{"formula": "Al2GaInO6", "sg": "R3", "case": "Si-on-Ga substitution (Si(Ga)), 1 in 4", "xc": "SevenNet-0 (machine-learned potential)", "substitution energy E_sub [eV]": -1.35}
{"formula": "Pb2Se3Sn(100) slab", "sg": "I4/mmm", "case": "4.3 Å film", "xc": "DFT-r2SCAN", "electron affinity (EA) [eV]": 3.32}